Simulation summary

formula & symmetry & theory & remark & result \\
\hline
Cu3Al & I4/mmm, No. 139 & DFT-PBEsol & - & bulk modulus B0 151 GPa \\
RhPt2Si & C2/m, No. 12 & MACE-MPA-0 (machine-learned potential) & without LO-TO splitting & highest-frequency Γ mode without LO–TO splitting 369 cm^-1 \\